When substitutional Si on the Ga site (Si_Ga) in ordered Ga0.75Al0.25P [P-43m] (an ordered alloy) is calculated with DD-RSH-CAM (remark: this charge state isn't settled), the nearest-neighbour Si–P distance, charge state 0 is 2.27 Å and the off-center displacement of Si (charge state 0) is 0.04 Å.